Computed values

- CoWTeO6 in P21212: r2SCAN+U+rVV10 electric field gradient V_zz at Te -50.1 ×10²¹ V/m², asymmetry parameter of the electric field gradient at Te 0.64
- monoclinic Ba8In2Ge in C2/m: DFT (r2SCAN) electric field gradient V_zz at In -8.87 ×10²¹ V/m², asymmetry parameter of the electric field gradient at In 0.56, In quadrupolar coupling constant C_Q (absolute value) 166 MHz, highest In NQR frequency 26.9 MHz, electric field gradient V_zz at Ge -4.67 ×10²¹ V/m², asymmetry parameter of the electric field gradient at Ge 0.33
- orthorhombic CaYCuS3 in Pnma: DFT (r2SCAN) electric field gradient V_zz at Cu -1.18 ×10²¹ V/m², asymmetry parameter of the electric field gradient at Cu 0.39, Cu quadrupolar coupling constant C_Q (absolute value) 6.28 MHz, highest Cu NQR frequency 3.22 MHz
- orthorhombic La3Pt4Zn4 in Immm: DFT (r2SCAN) electric field gradient V_zz at Zn -2.30 ×10²¹ V/m², asymmetry parameter of the electric field gradient at Zn 0.40, Zn quadrupolar coupling constant C_Q (absolute value) 6.78 MHz, highest Zn NQR frequency 1.97 MHz
- monoclinic NaAg2GaF6 in P21/c: DFT (r2SCAN) electric field gradient V_zz at Na 0.20 ×10²¹ V/m², asymmetry parameter of the electric field gradient at Na 0.89, Na quadrupolar coupling constant C_Q (absolute value) 0.506 MHz, highest Na NQR frequency 0.285 MHz, electric field gradient V_zz at Ag -2.81 ×10²¹ V/m², asymmetry parameter of the electric field gradient at Ag 0.17
- tetragonal SrCrCuAs2 in I-4m2: DFT (r2SCAN) electric field gradient V_zz at As -5.81 ×10²¹ V/m², asymmetry parameter of the electric field gradient at As 0.25, As quadrupolar coupling constant C_Q (absolute value) 43.7 MHz, highest As NQR frequency 22.1 MHz
- tetragonal PmZnSbO in P4/nmm: DFT (r2SCAN) electric field gradient V_zz at Zn -0.98 ×10²¹ V/m², asymmetry parameter of the electric field gradient at Zn 0.00, Zn quadrupolar coupling constant C_Q (absolute value) 2.88 MHz, highest Zn NQR frequency 0.865 MHz, electric field gradient V_zz at Sb 4.92 ×10²¹ V/m², asymmetry parameter of the electric field gradient at Sb 0.00
- tetragonal CaNiGeN in P4/nmm: DFT (r2SCAN) electric field gradient V_zz at N 2.27 ×10²¹ V/m², asymmetry parameter of the electric field gradient at N 0.00, N quadrupolar coupling constant C_Q (absolute value) 1.12 MHz, highest N NQR frequency 0.841 MHz
- trigonal YIr2O6 in P-31m: DFT (r2SCAN) electric field gradient V_zz at Y -0.89 ×10²¹ V/m², asymmetry parameter of the electric field gradient at Y 0.00, electric field gradient V_zz at O -6.75 ×10²¹ V/m², asymmetry parameter of the electric field gradient at O 0.71, O quadrupolar coupling constant C_Q (absolute value) 4.18 MHz, highest O NQR frequency 1.16 MHz
- monoclinic YPt8P2 in C2/m: DFT (r2SCAN) electric field gradient V_zz at Y 5.73 ×10²¹ V/m², asymmetry parameter of the electric field gradient at Y 0.65, electric field gradient V_zz at P -3.23 ×10²¹ V/m², asymmetry parameter of the electric field gradient at P 0.60
- trigonal AgSb(PO4)2 in P-3: DFT (r2SCAN) electric field gradient V_zz at Ag 6.86 ×10²¹ V/m², asymmetry parameter of the electric field gradient at Ag 0.00, electric field gradient V_zz at Sb -1.99 ×10²¹ V/m², asymmetry parameter of the electric field gradient at Sb 0.00, Sb quadrupolar coupling constant C_Q (absolute value) 26.2 MHz, highest Sb NQR frequency 7.85 MHz
- stannite-type Cu2FeGeS4: DFT (r2SCAN) electric field gradient V_zz at Cu -1.10 ×10²¹ V/m², asymmetry parameter of the electric field gradient at Cu 0.08, Cu quadrupolar coupling constant C_Q (absolute value) 5.83 MHz, highest Cu NQR frequency 2.92 MHz, electric field gradient V_zz at Fe -11.1 ×10²¹ V/m², asymmetry parameter of the electric field gradient at Fe 0.02
- orthorhombic Y3Si5ON9 in Pbcm: DFT (r2SCAN) electric field gradient V_zz at O 3.65 ×10²¹ V/m², asymmetry parameter of the electric field gradient at O 0.30, O quadrupolar coupling constant C_Q (absolute value) 2.26 MHz, highest O NQR frequency 0.666 MHz
- C7H9NOS in P21/c: r2SCAN+rVV10 electric field gradient V_zz at O 14.4 ×10²¹ V/m², asymmetry parameter of the electric field gradient at O 0.26, O quadrupolar coupling constant C_Q (absolute value) 8.89 MHz, highest O NQR frequency 2.63 MHz, electric field gradient V_zz at N -7.94 ×10²¹ V/m², asymmetry parameter of the electric field gradient at N 0.57
- monoclinic CdAl2I8 in C2/m: r2SCAN+rVV10 electric field gradient V_zz at Cd 3.50 ×10²¹ V/m², asymmetry parameter of the electric field gradient at Cd 0.15, electric field gradient V_zz at Al -1.01 ×10²¹ V/m², asymmetry parameter of the electric field gradient at Al 0.71, Al quadrupolar coupling constant C_Q (absolute value) 3.57 MHz, highest Al NQR frequency 0.991 MHz
- tetragonal LaAg4Zn2 in I4/mmm: DFT (r2SCAN) electric field gradient V_zz at Zn 0.62 ×10²¹ V/m², asymmetry parameter of the electric field gradient at Zn 0.00, Zn quadrupolar coupling constant C_Q (absolute value) 1.83 MHz, highest Zn NQR frequency 0.548 MHz
- cubic Ba2FeTiO6 in Fm-3m: r2SCAN+U electric field gradient V_zz at Ba 0.71 ×10²¹ V/m², asymmetry parameter of the electric field gradient at Ba 0.00, Ba quadrupolar coupling constant C_Q (absolute value) 4.03 MHz, highest Ba NQR frequency 2.02 MHz, electric field gradient V_zz at Fe -0.20 ×10²¹ V/m², asymmetry parameter of the electric field gradient at Fe 0.00
- orthorhombic Sr2Au6GeSi in Pmmn: DFT (r2SCAN) electric field gradient V_zz at Sr -2.52 ×10²¹ V/m², asymmetry parameter of the electric field gradient at Sr 0.18, Sr quadrupolar coupling constant C_Q (absolute value) 18.6 MHz, highest Sr NQR frequency 3.09 MHz, electric field gradient V_zz at Ge 3.85 ×10²¹ V/m², asymmetry parameter of the electric field gradient at Ge 0.75
- tetragonal CeFeSiN in P4/nmm: DFT (r2SCAN) electric field gradient V_zz at Fe -2.49 ×10²¹ V/m², asymmetry parameter of the electric field gradient at Fe 0.00, electric field gradient V_zz at Si -0.36 ×10²¹ V/m², asymmetry parameter of the electric field gradient at Si 0.00, electric field gradient V_zz at N 0.15 ×10²¹ V/m², asymmetry parameter of the electric field gradient at N 0.00
- orthorhombic MnSn2SbTe5 in Cmc21: r2SCAN+rVV10 electric field gradient V_zz at Mn -2.03 ×10²¹ V/m², asymmetry parameter of the electric field gradient at Mn 0.43, Mn quadrupolar coupling constant C_Q (absolute value) 16.2 MHz, highest Mn NQR frequency 4.69 MHz, electric field gradient V_zz at Sb -13.9 ×10²¹ V/m², asymmetry parameter of the electric field gradient at Sb 0.05
- monoclinic Rb2Y2HfS6 in C2/m: r2SCAN+rVV10 electric field gradient V_zz at Hf -1.61 ×10²¹ V/m², asymmetry parameter of the electric field gradient at Hf 0.05, Hf quadrupolar coupling constant C_Q (absolute value) 131 MHz, highest Hf NQR frequency 28.1 MHz
- monoclinic CrI2Cl in C2/m: r2SCAN+U+rVV10 electric field gradient V_zz at Cr 0.41 ×10²¹ V/m², asymmetry parameter of the electric field gradient at Cr 0.37, Cr quadrupolar coupling constant C_Q (absolute value) 1.50 MHz, highest Cr NQR frequency 0.766 MHz, electric field gradient V_zz at I -44.7 ×10²¹ V/m², asymmetry parameter of the electric field gradient at I 0.25
- rhombohedral SrTcF6 in R-3: DFT (r2SCAN) electric field gradient V_zz at Sr 2.90 ×10²¹ V/m², asymmetry parameter of the electric field gradient at Sr 0.00, Sr quadrupolar coupling constant C_Q (absolute value) 21.4 MHz, highest Sr NQR frequency 3.57 MHz, electric field gradient V_zz at Tc -3.57 ×10²¹ V/m², asymmetry parameter of the electric field gradient at Tc 0.00
- rhombohedral NaLi2TlCl6 in R3: DFT (r2SCAN) electric field gradient V_zz at Na 0.21 ×10²¹ V/m², asymmetry parameter of the electric field gradient at Na 0.00, Na quadrupolar coupling constant C_Q (absolute value) 0.523 MHz, highest Na NQR frequency 0.261 MHz, electric field gradient V_zz at Tl 1.18 ×10²¹ V/m², asymmetry parameter of the electric field gradient at Tl 0.00
- monoclinic KMgI2Cl in P21/m: r2SCAN+rVV10 electric field gradient V_zz at K 1.46 ×10²¹ V/m², asymmetry parameter of the electric field gradient at K 0.68, K quadrupolar coupling constant C_Q (absolute value) 2.12 MHz, highest K NQR frequency 1.14 MHz, electric field gradient V_zz at Mg -1.12 ×10²¹ V/m², asymmetry parameter of the electric field gradient at Mg 0.27
- tetragonal PdPt5Bi in P4/mmm: DFT (r2SCAN) electric field gradient V_zz at Pd -1.72 ×10²¹ V/m², asymmetry parameter of the electric field gradient at Pd 0.00, Pd quadrupolar coupling constant C_Q (absolute value) 27.4 MHz, highest Pd NQR frequency 8.23 MHz, electric field gradient V_zz at Bi -23.0 ×10²¹ V/m², asymmetry parameter of the electric field gradient at Bi 0.00
- CaNiSnO(PO4)2 in Pnma: r2SCAN+U electric field gradient V_zz at Ca 2.49 ×10²¹ V/m², asymmetry parameter of the electric field gradient at Ca 0.83, Ca quadrupolar coupling constant C_Q (absolute value) 2.45 MHz, highest Ca NQR frequency 0.486 MHz, electric field gradient V_zz at Ni 5.08 ×10²¹ V/m², asymmetry parameter of the electric field gradient at Ni 0.53
- monoclinic Ba6RhAg3 in P21/c: DFT (r2SCAN) electric field gradient V_zz at Rh -1.02 ×10²¹ V/m², asymmetry parameter of the electric field gradient at Rh 0.70
- rhombohedral Cs2TlVF6 in R-3m: r2SCAN+U electric field gradient V_zz at Cs 0.68 ×10²¹ V/m², asymmetry parameter of the electric field gradient at Cs 0.00, Cs quadrupolar coupling constant C_Q (absolute value) 0.056 MHz, highest Cs NQR frequency 0.012 MHz, electric field gradient V_zz at Tl -0.33 ×10²¹ V/m², asymmetry parameter of the electric field gradient at Tl 0.00
- monoclinic Ba2ScCl7 in P21/c: r2SCAN+rVV10 electric field gradient V_zz at Sc -1.52 ×10²¹ V/m², asymmetry parameter of the electric field gradient at Sc 0.77, Sc quadrupolar coupling constant C_Q (absolute value) 8.10 MHz, highest Sc NQR frequency 1.63 MHz
- BaScO3 in Pm-3m: DFT (r2SCAN) electric field gradient V_zz at Ba 0.00 ×10²¹ V/m², electric field gradient V_zz at Sc 0.00 ×10²¹ V/m², electric field gradient V_zz at O -4.24 ×10²¹ V/m², asymmetry parameter of the electric field gradient at O 0.00, O quadrupolar coupling constant C_Q (absolute value) 2.62 MHz, highest O NQR frequency 0.787 MHz
- La8Ir4Ag in C2/m: DFT (r2SCAN) electric field gradient V_zz at Ag 6.47 ×10²¹ V/m², asymmetry parameter of the electric field gradient at Ag 0.46